Computed values

compound; symmetry; system; measured; method; theoretical lowest direct bandgap [eV]
sphalerite zinc(II) selenide; -; -2.25% biaxial strain in the (110) plane, other dimensions held; unstrained ZnSe (F-43m): band gap = 2.6 eV (300 K); GGA-PBE; 1.285
Ti2HfSi3C6; P31m; -; -; RPBE; 1.186
zinc metasilicate; Cm; +2% biaxial strain in the (001) plane; -; HSE06@PBE; 2.937
gallium tantalate; P3_121; -; -; HSE06@PBE; 6.528
TiHfS4; -; isolated sheet; -; r²SCAN; 0.748
GeAl2HfO6; P4/mmm; -; -; HSE06@PBE; 3.791
Ga4ZnCdO8; F-43m; -2.4% biaxial strain in the (110) plane; -; HSE06@PBE; 3.629
Ti3ZrO8; P-4m2; -3.6% biaxial strain in the (110) plane, other dimensions held; -; GFN1-xTB (tight binding); 1.510
Ga4TeSeS2; P3m1; -; -; GW (G₀W₀@PBEsol); 1.078
B2NP; C2/m; -; -; HSE06@PBE; 1.632
InGa5Al2S8; P3m1; on the lattice of InGa5Al2Se8; -; PBE0@PBE; 2.164
SnS2; -; sheet; -; HSE06@PBE; 2.630